DFT results

Calculations on Sc2Hf3NbN6 in C2/m, No. 12 with HISS yield an electronic DOS in a window of about ±0.4 eV centered on the Fermi energy of 0.196 states/eV per atom.
With HSE06, we obtain for Ta5Ru6Pt in C2/m, No. 12 an electronic DOS in a window of about ±0.4 eV centered on the Fermi energy of 0.351 states/eV per atom.
With SG4, we obtain for a Ni-for-Ir substitution (Ni_Ir) in Ca4Ir in I4_1/amd, No. 141 (1 of 6 replaced) an electronic DOS in a window of about ±0.4 eV centered on the Fermi energy of 0.636 states/eV per atom.
Calculations on F substituting for S (next to 1 Mo and 2 Nb) in NbMo2ReS8 in Pmm2 (1 in 16) with optB88-vdW yield an electronic DOS in a window of about ±0.4 eV centered on the Fermi energy of 0.329 states/eV per atom.
Calculations on Cu8Sb in I4/mmm, No. 139 with LDA yield an electronic DOS in a window of about ±0.4 eV centered on the Fermi energy of 0.288 states/eV per atom.
Calculations on Nb3B4 in Immm, No. 71 with r2SCAN+rVV10 yield an electronic DOS in a window of about ±0.4 eV centered on the Fermi energy of 0.286 states/eV per atom.
With HSE06, we obtain for a Ga-for-Al substitution (Ga_Al) (site 6 of 7) in Ti4ZnAl11 in P4mm, No. 99 (4.55% Ga doping) an electronic DOS in a window of about ±0.4 eV centered on the Fermi energy of 0.277 states/eV per atom.
Calculations on Mg5AgSn4 in P4/mmm, No. 123 with N12 (remark: doubtful) yield an electronic DOS in a window of about ±0.4 eV centered on the Fermi energy of 0.436 states/eV per atom.
With PBEsol, we obtain for a neutral Sn vacancy in BaAu2SnSb in I-4m2 (25-atom cell) an electronic DOS in a window of about ±0.4 eV centered on the Fermi energy of 0.397 states/eV per atom.
With vdW-DF-C09, we obtain for Ta2MoVS8 in Pmm2, No. 25 an electronic DOS in a window of about ±0.4 eV centered on the Fermi energy of 0.511 states/eV per atom, a DOS spin polarization near E_F of -6.29 % and a largest local spin magnetic moment μ_spin of 0.905 μ_B.
With r2SCAN, we obtain for Mg2FeO4 in Fddd, No. 70 an electronic DOS in a window of about ±0.4 eV centered on the Fermi energy of 0.386 states/eV per atom, a DOS spin polarization near E_F of 99.99 % and a largest local spin magnetic moment μ_spin of 3.320 μ_B.
With r2SCAN+D3(BJ), we obtain for a Cl-for-S substitution (Cl_S) (site 3 of 3) in TaMo3S6Se2 in P-6m2, No. 187 (1 of 18 replaced) an electronic DOS in a window of about ±0.4 eV centered on the Fermi energy of 0.344 states/eV per atom.
Calculations on a neutral Fe vacancy (V_Fe) in UFe3B2 in P6/mmm, No. 191 (supercell of 36 atoms) with LDA yield an electronic DOS in a window of about ±0.4 eV centered on the Fermi energy of 0.893 states/eV per atom.
With OFR2, we obtain for BiSbAs2 in Pm, No. 6 an electronic DOS in a window of about ±0.4 eV centered on the Fermi energy of 0.147 states/eV per atom.
With rev-vdW-DF2, we obtain for SrPd2GeP in I4mm an electronic DOS in a window of about ±0.4 eV centered on the Fermi energy of 0.494 states/eV per atom.
Calculations on a B-for-N substitution (B_N) (site 1 of 3) in Nb3WCN3 in P3m1, No. 156 (1 of 12 replaced) with LDA yield an electronic DOS in a window of about ±0.4 eV centered on the Fermi energy of 0.261 states/eV per atom.
With HSE06, we obtain for a neutral Pd vacancy (site 3 of 3) in Ca4RhPd3 in P4/mmm (32-atom cell) an electronic DOS in a window of about ±0.4 eV centered on the Fermi energy of 0.320 states/eV per atom.
With r2SCAN+rVV10, we obtain for a Cr-for-vanadium substitution (Cr_V) (site 2 of 2) in V4InC2As in P-6m2, No. 187 (1 of 16 replaced) an electronic DOS in a window of about ±0.4 eV centered on the Fermi energy of 0.616 states/eV per atom.
With PBEsol, we obtain for neutral Ge on the Pd site (Ge_Pd) in PdNiGe in P4/nmm, No. 129 (supercell of 24 atoms) an electronic DOS in a window of about ±0.4 eV centered on the Fermi energy of 0.366 states/eV per atom.
Calculations on a nanosheet of HfTiVSe6 with PBEsol yield an electronic DOS in a window of about ±0.4 eV centered on the Fermi energy of 0.461 states/eV per atom, a DOS spin polarization near E_F of 44.32 % and a largest local spin magnetic moment μ_spin of 1.024 μ_B.
Calculations on TiNbW2N4 in Amm2, No. 38 with WC yield an electronic DOS in a window of about ±0.4 eV centered on the Fermi energy of 0.280 states/eV per atom.
With r2SCAN, we obtain for a neutral native Au interstitial (Au_i) in La2Au6Al in P-3m1, No. 164 (supercell of 27 atoms) an electronic DOS in a window of about ±0.4 eV centered on the Fermi energy of 0.458 states/eV per atom.
With r2SCAN-L, we obtain for neutral Ru on the Ir site (Ru_Ir) in WMoRu4Ir2 in Amm2, No. 38 (supercell of 32 atoms) an electronic DOS in a window of about ±0.4 eV centered on the Fermi energy of 0.748 states/eV per atom.
With HSE06, we obtain for Nb3Ru7Ir2 in P-4m2, No. 115 an electronic DOS in a window of about ±0.4 eV centered on the Fermi energy of 0.783 states/eV per atom.
With HSEsol, we obtain for neutral N on the P site (N_P) in Ga4N2PAs in Cm, No. 8 (supercell of 32 atoms) an electronic DOS in a window of about ±0.4 eV centered on the Fermi energy of 0.054 states/eV per atom.
With PBEsol, we obtain for a N-for-C substitution (N_C) (site 2 of 2) in Ti5Al2C3 in R-3m, No. 166 (11.1% N doping) an electronic DOS in a window of about ±0.4 eV centered on the Fermi energy of 0.346 states/eV per atom.
With HSEsol, we obtain for Y3Sc3C2 in C2, No. 5 an electronic DOS in a window of about ±0.4 eV centered on the Fermi energy of 0.756 states/eV per atom and a mixing energy relative to Y3C and Sc3C in the Immm structure of 33.31 meV per atom.
With SG4, we obtain for MgLa2Pd2 in P4/mbm, No. 127 an electronic DOS in a window of about ±0.4 eV centered on the Fermi energy of 0.710 states/eV per atom.
With HSE06, we obtain for an I-for-Te substitution (I_Te) in HfZrCTe in P6_3mc, No. 186 (1 of 8 replaced) an electronic DOS in a window of about ±0.4 eV centered on the Fermi energy of 0.248 states/eV per atom.
With r2SCAN, we obtain for Zr5TiC6 in P-1, No. 2 an electronic DOS in a window of about ±0.4 eV centered on the Fermi energy of 0.139 states/eV per atom.
With r2SCAN, we obtain for a B-for-C substitution (B_C) (next to 1 Hf and 5 Ti) in Hf2Ti3C4 in C2/m, No. 12 (1 of 12 replaced) an electronic DOS in a window of about ±0.4 eV centered on the Fermi energy of 0.265 states/eV per atom.
With r2SCAN+SOC, we obtain for a neutral Ga vacancy (V_Ga) (4-fold site) in Ba2AuGa3Ge4 in P-4m2, No. 115 (supercell of 30 atoms) an electronic DOS in a window of about ±0.4 eV centered on the Fermi energy of 0.321 states/eV per atom.